Relaxed structures from a DFT study of these cases:
- Rh in place of one Ir atom in the top plane of the stepped Ir(211) surface
- Rh in place of one Ir atom 0.7 Å below the stepped Ir(211) surface
- Rh in place of one Ir atom 2.2 Å below the stepped Ir(211) surface
- Rh in place of one Ir atom 4.6 Å below the stepped Ir(211) surface

They can include metastable forms, forms that only their symmetry keeps from distorting, and reference structures, such as a clean host or a free molecule. Many lattices were held, and may come from another functional. Learned potentials proposed many of the starting structures, and made any amorphous part.

A slab (55 Ir and 1 Rh atoms), relaxed in rev-vdW-DF2 with the first 16 atoms held:
56
Lattice="8.6346 0 0 -1.7269 8.4602 0 0 0 23.7" pbc="T T F"
Ir 4.317 1.762 5.5
Ir 6.044 3.878 5.5
Ir -0.864 5.993 5.5
Ir 0.864 8.108 5.5
Ir 6.908 1.41 6.288
Ir 0 3.525 6.288
Ir 1.727 5.64 6.288
Ir 3.454 7.755 6.288
Ir 0.864 1.058 7.076
Ir 2.59 3.173 7.076
Ir 4.317 5.288 7.076
Ir 6.044 7.403 7.076
Ir 3.454 0.705 7.865
Ir 5.181 2.82 7.865
Ir 6.908 4.935 7.865
Ir 0 7.05 7.865
Ir 6.064 0.335 8.623
Ir 7.79 2.451 8.623
Ir 0.884 4.567 8.623
Ir 2.611 6.682 8.623
Ir 1.738 2.105 9.431
Ir 3.465 4.221 9.432
Ir 5.191 6.336 9.432
Ir -1.716 8.451 9.432
Ir 4.326 1.755 10.203
Ir 6.052 3.869 10.202
Ir -0.854 5.986 10.202
Ir 0.872 8.1 10.203
Ir 6.915 1.402 10.981
Ir 0.006 3.52 10.985
Ir 1.736 5.634 10.981
Ir 3.462 7.748 10.985
Ir 0.87 1.055 11.791
Ir 2.594 3.167 11.791
Ir 4.319 5.283 11.79
Ir 6.049 7.401 11.79
Ir 3.452 0.706 12.547
Ir 5.175 2.822 12.539
Ir 6.902 4.939 12.538
Ir -0.003 7.055 12.539
Ir 6.065 0.327 13.339
Ir 7.794 2.446 13.321
Ir 0.889 4.564 13.321
Ir 2.619 6.682 13.339
Ir 1.745 2.101 14.206
Ir 3.469 4.221 14.205
Ir 5.201 6.328 14.171
Ir -1.715 8.447 14.205
Ir 4.324 1.763 14.855
Ir 6.043 3.881 14.857
Ir -0.867 5.992 14.857
Ir 0.865 8.102 14.855
Ir 6.862 1.479 15.565
Ir -0.061 3.575 15.568
Ir 1.65 5.671 15.565
Rh 3.407 7.794 15.6

A slab (55 Ir and 1 Rh atoms), relaxed in rev-vdW-DF2 with the first 16 atoms held:
56
Lattice="8.6346 0 0 -1.7269 8.4602 0 0 0 23.7" pbc="T T F"
Ir 4.317 1.762 5.5
Ir 6.044 3.878 5.5
Ir -0.864 5.993 5.5
Ir 0.864 8.108 5.5
Ir 6.908 1.41 6.288
Ir 0 3.525 6.288
Ir 1.727 5.64 6.288
Ir 3.454 7.755 6.288
Ir 0.864 1.058 7.076
Ir 2.59 3.173 7.076
Ir 4.317 5.288 7.076
Ir 6.044 7.403 7.076
Ir 3.454 0.705 7.865
Ir 5.181 2.82 7.865
Ir 6.908 4.935 7.865
Ir 0 7.05 7.865
Ir 6.064 0.336 8.623
Ir 7.791 2.451 8.622
Ir 0.883 4.566 8.623
Ir 2.61 6.681 8.622
Ir 1.738 2.106 9.431
Ir 3.465 4.221 9.432
Ir 5.192 6.336 9.43
Ir -1.716 8.451 9.43
Ir 4.326 1.755 10.205
Ir 6.052 3.87 10.204
Ir -0.857 5.987 10.204
Ir 0.872 8.101 10.204
Ir 6.914 1.403 10.98
Ir 0.007 3.52 10.979
Ir 1.733 5.634 10.979
Ir 3.462 7.75 10.98
Ir 0.867 1.053 11.788
Ir 2.596 3.168 11.793
Ir 4.322 5.285 11.789
Ir 6.048 7.4 11.79
Ir 3.45 0.711 12.545
Ir 5.174 2.821 12.545
Ir 6.901 4.94 12.54
Ir -0.007 7.055 12.54
Ir 6.063 0.337 13.325
Ir 7.793 2.446 13.324
Ir 0.886 4.564 13.322
Ir 2.616 6.68 13.324
Ir 1.735 2.101 14.179
Ir 3.469 4.225 14.179
Ir 5.196 6.332 14.204
Ir -1.711 8.448 14.203
Rh 4.31 1.769 14.881
Ir 6.054 3.878 14.853
Ir -0.86 5.99 14.859
Ir 0.865 8.098 14.853
Ir 6.849 1.452 15.565
Ir -0.054 3.57 15.569
Ir 1.672 5.684 15.569
Ir 3.401 7.805 15.565

A slab (55 Ir and 1 Rh atoms), relaxed in rev-vdW-DF2 with the first 16 atoms held:
56
Lattice="8.6346 0 0 -1.7269 8.4602 0 0 0 23.7" pbc="T T F"
Ir 4.317 1.762 5.5
Ir 6.044 3.878 5.5
Ir -0.864 5.993 5.5
Ir 0.864 8.108 5.5
Ir 6.908 1.41 6.288
Ir 0 3.525 6.288
Ir 1.727 5.64 6.288
Ir 3.454 7.755 6.288
Ir 0.864 1.058 7.076
Ir 2.59 3.173 7.076
Ir 4.317 5.288 7.076
Ir 6.044 7.403 7.076
Ir 3.454 0.705 7.865
Ir 5.181 2.82 7.865
Ir 6.908 4.935 7.865
Ir 0 7.05 7.865
Ir 6.064 0.336 8.622
Ir 7.791 2.451 8.624
Ir 0.882 4.567 8.622
Ir 2.611 6.682 8.624
Ir 1.738 2.107 9.433
Ir 3.464 4.221 9.433
Ir 5.191 6.336 9.432
Ir -1.717 8.451 9.432
Ir 4.328 1.753 10.205
Ir 6.052 3.87 10.202
Ir -0.856 5.986 10.204
Ir 0.871 8.101 10.202
Ir 6.919 1.405 10.979
Ir 0.007 3.519 10.98
Ir 1.735 5.634 10.98
Ir 3.461 7.745 10.979
Ir 0.865 1.053 11.794
Ir 2.596 3.168 11.793
Ir 4.322 5.287 11.794
Ir 6.051 7.397 11.79
Ir 3.448 0.709 12.541
Ir 5.176 2.824 12.541
Ir 6.901 4.94 12.54
Ir -0.007 7.055 12.539
Rh 6.07 0.332 13.304
Ir 7.797 2.45 13.324
Ir 0.889 4.562 13.324
Ir 2.613 6.676 13.324
Ir 1.746 2.103 14.206
Ir 3.47 4.214 14.205
Ir 5.193 6.334 14.208
Ir -1.714 8.451 14.207
Ir 4.329 1.754 14.853
Ir 6.047 3.875 14.854
Ir -0.862 5.992 14.858
Ir 0.867 8.105 14.854
Ir 6.857 1.452 15.557
Ir -0.059 3.57 15.569
Ir 1.671 5.689 15.57
Ir 3.403 7.797 15.557

A slab (55 Ir and 1 Rh atoms), relaxed in rev-vdW-DF2 with the first 16 atoms held:
56
Lattice="8.6346 0 0 -1.7269 8.4602 0 0 0 23.7" pbc="T T F"
Ir 4.317 1.762 5.5
Ir 6.044 3.878 5.5
Ir -0.864 5.993 5.5
Ir 0.864 8.108 5.5
Ir 6.908 1.41 6.288
Ir 0 3.525 6.288
Ir 1.727 5.64 6.288
Ir 3.454 7.755 6.288
Ir 0.864 1.058 7.076
Ir 2.59 3.173 7.076
Ir 4.317 5.288 7.076
Ir 6.044 7.403 7.076
Ir 3.454 0.705 7.865
Ir 5.181 2.82 7.865
Ir 6.908 4.935 7.865
Ir 0 7.05 7.865
Ir 6.064 0.336 8.621
Ir 7.792 2.452 8.621
Ir 0.884 4.566 8.623
Ir 2.611 6.681 8.623
Ir 1.739 2.107 9.433
Ir 3.465 4.22 9.431
Ir 5.19 6.334 9.433
Ir -1.715 8.45 9.431
Ir 4.325 1.755 10.201
Ir 6.053 3.87 10.201
Ir -0.854 5.985 10.201
Ir 0.872 8.099 10.201
Ir 6.917 1.403 10.979
Ir 0.007 3.516 10.979
Rh 1.738 5.631 10.98
Ir 3.464 7.75 10.979
Ir 0.87 1.053 11.79
Ir 2.595 3.167 11.79
Ir 4.323 5.284 11.79
Ir 6.049 7.397 11.79
Ir 3.449 0.706 12.537
Ir 5.176 2.823 12.538
Ir 6.905 4.939 12.537
Ir -0.004 7.052 12.538
Ir 6.071 0.331 13.322
Ir 7.798 2.446 13.322
Ir 0.889 4.562 13.322
Ir 2.616 6.677 13.321
Ir 1.746 2.1 14.2
Ir 3.471 4.216 14.192
Ir 5.199 6.33 14.2
Ir -1.709 8.446 14.195
Ir 4.323 1.758 14.857
Ir 6.049 3.873 14.857
Ir -0.858 5.989 14.857
Ir 0.869 8.103 14.858
Ir 6.854 1.454 15.569
Ir -0.054 3.57 15.564
Ir 1.673 5.684 15.566
Ir 3.399 7.799 15.564
